When HfInS$_{5}$Sb (Pnma, #62) is calculated with r²SCAN+rVV10, the calculated energy gap is 1.2 eV.
We ran DFT (r2SCAN) on intermetallic LiFe$_{2}$Pd$_{3}$Al$_{6}$ (P4mm, #99) and found that its bulk modulus K is 131 GPa.
When B$_{3}$LaMnSi (I4/mmm, #139) is calculated with DFT (r2SCAN), the formation energy is -0.6 eV per atom.
When intermetallic FeGa$_{2}$Al (P6$_{3}$/mmc, #194) is calculated with DFT (r2SCAN), the net spin moment is 0.0 μ_B/atom.
We ran r²SCAN+U on zinc cobalt oxide (ZnCoO$_{2}$) (P3m1, #156) and found that its formation energy is -1.5 eV per atom.
Measurements on CdO3Sn (phase not stated) find a bulk modulus of 185 GPa. We ran DFT (r2SCAN) on ilmenite-type CdO$_{3}$Sn and found that its bulk modulus K is 152 GPa.
When the (22$\bar{1}$) face of iron germanide (Fe$_{7}$Ge) (C2/m, #12) is calculated with r²SCAN+rVV10, the surface energy γ is 2.6 J/m².
We ran DFT (r2SCAN) on the (101) face of scandium ruthenium carbide (Sc$_{3}$RuC$_{4}$) (Immm, #71) and found that its work function Φ is 2.8 eV.